First-principles data

AuGaTe2 (I-42d), +2.4% uniaxial strain along [110] | GGA-PBEsol (remark: without LO-TO splitting) | highest phonon wavenumber at q = 0 (without LO–TO splitting) 195 cm^-1
Rb2PdAsP (P21/m), +1.2% biaxial strain in the (001) plane | DD-RSH-CAM | theoretical bandgap 1.95 eV
AlWTi (I4mm, no. 107) | PBEsol+DMFT | theoretical bandgap 0.00 eV
rock-salt HfC (Fm-3m), +1% biaxial strain in the (111) plane | SG4 | lowest zone-centre optic mode frequency (negative when imaginary) 436.3 cm^-1